Calculated properties

* amorphous indium-gallium oxide (1:5 In:Ga), O atom (bonded to 1 In and 2 Ga; 3.43 Å from the defect) at an O vacancy with two H 4.2 and 7.2 Å away (charge +2; as one H on metal and a hydroxyl; the missing O was bonded to 3 Ga; the metals nearest to the vacant site are Ga at 1.9 Å, Ga at 2.2 Å, Ga at 2.3 Å, Ga at 3.0 Å and Ga at 3.0 Å): LAK on r²SCAN geometries (remark: such values missed their lab check; a learned potential made the glass) ¹⁷O C_Q 5.05 MHz